DFT results

compound  symmetry  system  method  remark  result
AuTe2I  Pmma, No. 51  structure optimized with r2SCAN, axes chosen so that a > c > b  LAK  without dispersion, so weakly bound layers or chains may lie too far apart; its Fermi surface is small, so slight doping could change this greatly  G/A (ballistic) across (001) 0.0217 ×10¹⁵ S/m²; G/A (ballistic) across (100) 0.0122 ×10¹⁵ S/m²; G/A (ballistic) across (010) 0.0333 ×10¹⁵ S/m²; G/A (ballistic) across (110) 0.0323 ×10¹⁵ S/m²; G/A (ballistic) across (101) 0.0210 ×10¹⁵ S/m²; G/A (ballistic) across (011) 0.0306 ×10¹⁵ S/m²
CsCl-type MgRh  -  after r2SCAN structural relaxation  HSE06 hybrid DFT  -  G/A (ballistic) across (001) 0.945 ×10¹⁵ S/m²; G/A (ballistic) across (110) 0.947 ×10¹⁵ S/m²; G/A (ballistic) across (111) 0.981 ×10¹⁵ S/m²
SrGa<sub>2</sub>H<sub>2</sub> (strontium gallium hydride)  P-3m1  after r2SCAN structural relaxation  LAK  its Fermi surface is small, so slight doping could change this greatly  G/A (ballistic) across (0001) 0.0334 ×10¹⁵ S/m²; G/A (ballistic) across (10-10) 0.0397 ×10¹⁵ S/m²; G/A (ballistic) across (11-20) 0.0395 ×10¹⁵ S/m²; G/A (ballistic) across (10-11) 0.0374 ×10¹⁵ S/m²
Y2Ir3Ge5  Ibam  r2SCAN structure, axes c < a < b  r2SCAN meta-GGA  -  G/A (ballistic) across (001) 0.247 ×10¹⁵ S/m²; G/A (ballistic) across (100) 0.226 ×10¹⁵ S/m²; G/A (ballistic) across (010) 0.250 ×10¹⁵ S/m²; G/A (ballistic) across (110) 0.249 ×10¹⁵ S/m²; G/A (ballistic) across (101) 0.243 ×10¹⁵ S/m²; G/A (ballistic) across (011) 0.251 ×10¹⁵ S/m²
La<sub>3</sub>ZrSb<sub>5</sub> (lanthanum zirconium antimonide)  P6<sub>3</sub>/mcm  after r2SCAN structural relaxation  HSE06 hybrid DFT  without dispersion, so weakly bound layers or chains may lie too far apart  G/A (ballistic) across (0001) 0.298 ×10¹⁵ S/m²; G/A (ballistic) across (10-10) 0.142 ×10¹⁵ S/m²; G/A (ballistic) across (11-20) 0.144 ×10¹⁵ S/m²; G/A (ballistic) across (10-11) 0.267 ×10¹⁵ S/m²
intermetallic HfNiGa  P-62m  after r2SCAN structural relaxation  r2SCAN meta-GGA  -  G/A (ballistic) across (0001) 0.579 ×10¹⁵ S/m²; G/A (ballistic) across (10-10) 0.0674 ×10¹⁵ S/m²; G/A (ballistic) across (11-20) 0.0672 ×10¹⁵ S/m²; G/A (ballistic) across (10-11) 0.502 ×10¹⁵ S/m²
Lu<sub>3</sub>Ge<sub>4</sub> (lutetium germanide)  Cmcm  r2SCAN-optimized geometry with lattice parameters a < b < c  r2SCAN meta-GGA  -  G/A (ballistic) across (111) 0.307 ×10¹⁵ S/m²
Pd<sub>2</sub>As (palladium arsenide)  Cmc2<sub>1</sub>  structure optimized with r2SCAN, axes chosen so that b > c > a  DFT (PBEsol)  -  G/A (ballistic) across (111) 0.300 ×10¹⁵ S/m²
NiCuSb<sub>2</sub> (nickel copper antimonide)  P-3m1  -  RPBE  not checked against measurements  G/A (ballistic) across (0001) 0.536 ×10¹⁵ S/m²; G/A (ballistic) across (10-10) 0.680 ×10¹⁵ S/m²; G/A (ballistic) across (11-20) 0.693 ×10¹⁵ S/m²; G/A (ballistic) across (10-11) 0.625 ×10¹⁵ S/m²; ⟨G/A⟩ in the ballistic limit, averaged over all plane normals 0.632 ×10¹⁵ S/m²
LiLaGe<sub>2</sub> (lithium lanthanum germanide)  Pnma  r2SCAN cell and atomic positions, with c > a > b  LAK  -  G/A (ballistic) across (001) 0.120 ×10¹⁵ S/m²; G/A (ballistic) across (100) 0.134 ×10¹⁵ S/m²; G/A (ballistic) across (010) 0.201 ×10¹⁵ S/m²; G/A (ballistic) across (110) 0.193 ×10¹⁵ S/m²; G/A (ballistic) across (101) 0.129 ×10¹⁵ S/m²; G/A (ballistic) across (011) 0.194 ×10¹⁵ S/m²
A15 Mo<sub>3</sub>Pt  -  after r2SCAN structural relaxation  r2SCAN meta-GGA  the lattice has imaginary phonons at 295 K in one or more functionals  G/A (ballistic) across (001) 0.730 ×10¹⁵ S/m²; G/A (ballistic) across (110) 0.799 ×10¹⁵ S/m²; G/A (ballistic) across (111) 0.839 ×10¹⁵ S/m²
rock salt LuBi  -  after r2SCAN structural relaxation  DFT (PBEsol)  without dispersion, so weakly bound layers or chains may lie too far apart  G/A (ballistic) across (001) 0.137 ×10¹⁵ S/m²; G/A (ballistic) across (110) 0.143 ×10¹⁵ S/m²; G/A (ballistic) across (111) 0.147 ×10¹⁵ S/m²
intermetallic PdBe<sub>12</sub>  I4/mmm  after r2SCAN structural relaxation  LAK  -  G/A (ballistic) across (001) 0.407 ×10¹⁵ S/m²; G/A (ballistic) across (100) 0.318 ×10¹⁵ S/m²; G/A (ballistic) across (110) 0.299 ×10¹⁵ S/m²; G/A (ballistic) across (101) 0.395 ×10¹⁵ S/m²; G/A (ballistic) across (111) 0.386 ×10¹⁵ S/m²
intermetallic MgZr<sub>2</sub>  R-3m  after r2SCAN structural relaxation  r²SCAN with spin–orbit coupling  -  G/A (ballistic) across (0001) 0.162 ×10¹⁵ S/m²; G/A (ballistic) across (10-10) 0.441 ×10¹⁵ S/m²; G/A (ballistic) across (11-20) 0.451 ×10¹⁵ S/m²; G/A (ballistic) across (10-11) 0.437 ×10¹⁵ S/m²
Lu3Ir3Ga8  Immm  r2SCAN structure, axes a < b < c  LAK  -  G/A (ballistic) across (111) 0.399 ×10¹⁵ S/m²
Ni<sub>2</sub>B (nickel boride)  I4/mcm  -  RPBE  not checked against measurements  G/A (ballistic) across (001) 1.05 ×10¹⁵ S/m²; G/A (ballistic) across (100) 0.805 ×10¹⁵ S/m²; G/A (ballistic) across (110) 0.864 ×10¹⁵ S/m²; G/A (ballistic) across (101) 1.01 ×10¹⁵ S/m²; G/A (ballistic) across (111) 0.992 ×10¹⁵ S/m²; ⟨G/A⟩ in the ballistic limit, averaged over all plane normals 0.943 ×10¹⁵ S/m²
intermetallic Ca<sub>5</sub>Au<sub>3</sub>  I4/mcm  after r2SCAN structural relaxation  LAK  -  G/A (ballistic) across (001) 0.306 ×10¹⁵ S/m²; G/A (ballistic) across (100) 0.321 ×10¹⁵ S/m²; G/A (ballistic) across (110) 0.327 ×10¹⁵ S/m²; G/A (ballistic) across (101) 0.323 ×10¹⁵ S/m²; G/A (ballistic) across (111) 0.329 ×10¹⁵ S/m²
Ru<sub>2</sub>P (ruthenium phosphide)  Pnma  r2SCAN cell and atomic positions, with c > a > b  HSE06 hybrid DFT  -  G/A (ballistic) across (111) 0.251 ×10¹⁵ S/m²
intermetallic Hf<sub>2</sub>Ni<sub>2</sub>Sn  P4/mbm  after r2SCAN structural relaxation  LAK  -  G/A (ballistic) across (001) 0.698 ×10¹⁵ S/m²; G/A (ballistic) across (100) 0.239 ×10¹⁵ S/m²; G/A (ballistic) across (110) 0.232 ×10¹⁵ S/m²; G/A (ballistic) across (101) 0.644 ×10¹⁵ S/m²; G/A (ballistic) across (111) 0.602 ×10¹⁵ S/m²
LiMg2Tl  Fm-3m  r2SCAN structure  r2SCAN meta-GGA  the lattice has imaginary phonons at 295 K in one or more functionals  G/A (ballistic) across (001) 0.310 ×10¹⁵ S/m²; G/A (ballistic) across (110) 0.311 ×10¹⁵ S/m²; G/A (ballistic) across (111) 0.310 ×10¹⁵ S/m²
Zr<sub>2</sub>PdH<sub>2</sub> (zirconium palladium hydride)  I4/mmm  after r2SCAN structural relaxation  LAK  -  G/A (ballistic) across (001) 0.745 ×10¹⁵ S/m²; G/A (ballistic) across (100) 0.786 ×10¹⁵ S/m²; G/A (ballistic) across (110) 0.806 ×10¹⁵ S/m²; G/A (ballistic) across (101) 0.800 ×10¹⁵ S/m²; G/A (ballistic) across (111) 0.816 ×10¹⁵ S/m²
ScNiP  Pnma  r2SCAN structure, axes b < a < c  r2SCAN meta-GGA  its Fermi surface is small, so slight doping could change this greatly  G/A (ballistic) across (001) 0.0226 ×10¹⁵ S/m²; G/A (ballistic) across (100) 0.0187 ×10¹⁵ S/m²; G/A (ballistic) across (010) 0.0369 ×10¹⁵ S/m²; G/A (ballistic) across (110) 0.0336 ×10¹⁵ S/m²; G/A (ballistic) across (101) 0.0218 ×10¹⁵ S/m²; G/A (ballistic) across (011) 0.0344 ×10¹⁵ S/m²
intermetallic SrGaSn  P6<sub>3</sub>/mmc  after r2SCAN structural relaxation  r2SCAN meta-GGA  -  G/A (ballistic) across (0001) 0.139 ×10¹⁵ S/m²; G/A (ballistic) across (10-10) 0.0878 ×10¹⁵ S/m²; G/A (ballistic) across (11-20) 0.0875 ×10¹⁵ S/m²; G/A (ballistic) across (10-11) 0.0922 ×10¹⁵ S/m²
shandite-type Rh<sub>3</sub>In<sub>2</sub>S<sub>2</sub>  -  after r2SCAN structural relaxation  DFT (PBEsol)  -  G/A (ballistic) across (0001) 0.379 ×10¹⁵ S/m²; G/A (ballistic) across (10-10) 0.360 ×10¹⁵ S/m²; G/A (ballistic) across (11-20) 0.357 ×10¹⁵ S/m²; G/A (ballistic) across (10-11) 0.383 ×10¹⁵ S/m²
A15 Zr<sub>3</sub>Au  -  after r2SCAN structural relaxation  HSE06 hybrid DFT  -  G/A (ballistic) across (001) 0.443 ×10¹⁵ S/m²; G/A (ballistic) across (110) 0.477 ×10¹⁵ S/m²; G/A (ballistic) across (111) 0.490 ×10¹⁵ S/m²
Heusler LuPd<sub>2</sub>In  -  after r2SCAN structural relaxation  DFT (PBEsol)  -  G/A (ballistic) across (001) 0.700 ×10¹⁵ S/m²; G/A (ballistic) across (110) 0.748 ×10¹⁵ S/m²; G/A (ballistic) across (111) 0.791 ×10¹⁵ S/m²
intermetallic LaAl  Cmcm  r²SCAN geometry, cell setting with c < b < a  DFT (PBEsol)  -  G/A (ballistic) across (001) 0.267 ×10¹⁵ S/m²; G/A (ballistic) across (100) 0.163 ×10¹⁵ S/m²; G/A (ballistic) across (010) 0.216 ×10¹⁵ S/m²; G/A (ballistic) across (110) 0.201 ×10¹⁵ S/m²; G/A (ballistic) across (101) 0.255 ×10¹⁵ S/m²; G/A (ballistic) across (011) 0.256 ×10¹⁵ S/m²
HgTaS<sub>2</sub> (mercury tantalum sulfide)  R-3m  after r2SCAN structural relaxation  r2SCAN meta-GGA  without dispersion, so weakly bound layers or chains may lie too far apart; the lattice has imaginary phonons at 295 K in one or more functionals  G/A (ballistic) across (0001) 0.145 ×10¹⁵ S/m²; G/A (ballistic) across (10-10) 0.467 ×10¹⁵ S/m²; G/A (ballistic) across (11-20) 0.461 ×10¹⁵ S/m²; G/A (ballistic) across (10-11) 0.464 ×10¹⁵ S/m²
L12 ScGa<sub>3</sub>  Pm-3m  after r2SCAN structural relaxation  LAK  -  G/A (ballistic) across (001) 0.773 ×10¹⁵ S/m²; G/A (ballistic) across (110) 0.768 ×10¹⁵ S/m²; G/A (ballistic) across (111) 0.750 ×10¹⁵ S/m²
Cu3Au-type Mg<sub>3</sub>In  -  -  RPBE  not checked against measurements  G/A (ballistic) across (001) 0.809 ×10¹⁵ S/m²; G/A (ballistic) across (110) 0.829 ×10¹⁵ S/m²; G/A (ballistic) across (111) 0.819 ×10¹⁵ S/m²; ⟨G/A⟩ in the ballistic limit, averaged over all plane normals 0.822 ×10¹⁵ S/m²
Sc<sub>3</sub>RhC<sub>4</sub> (scandium rhodium carbide)  Immm  r2SCAN-optimized geometry with lattice parameters a < b < c  LAK  the lattice has imaginary phonons at 295 K in one or more functionals  G/A (ballistic) across (001) 0.119 ×10¹⁵ S/m²; G/A (ballistic) across (100) 0.491 ×10¹⁵ S/m²; G/A (ballistic) across (010) 0.540 ×10¹⁵ S/m²; G/A (ballistic) across (110) 0.495 ×10¹⁵ S/m²; G/A (ballistic) across (101) 0.475 ×10¹⁵ S/m²; G/A (ballistic) across (011) 0.514 ×10¹⁵ S/m²
CaNiGe (calcium nickel germanide)  P4/nmm  after r2SCAN structural relaxation  r2SCAN meta-GGA  -  G/A (ballistic) across (001) 0.337 ×10¹⁵ S/m²; G/A (ballistic) across (100) 0.720 ×10¹⁵ S/m²; G/A (ballistic) across (110) 0.728 ×10¹⁵ S/m²; G/A (ballistic) across (101) 0.645 ×10¹⁵ S/m²; G/A (ballistic) across (111) 0.681 ×10¹⁵ S/m²